Calculated properties

| compound | symmetry | case | theory | nearest Br–Ni separation [angstrom] | nearest Br–Si separation [angstrom] | d(Br–V_Ni) with the vacancy at the nearest ideal Ni site [angstrom] |
|---|---|---|---|---|---|---|
| Ni3Si | Pm-3m | interstitial bromine diffusion, resting state Br_Si plus kicked-out Si, rate-limiting saddle of three-dimensional migration, CN = 6 Ni + 1 Si, off-lattice host Ni | r2SCAN | 2.11 | 2.56 | 1.07 |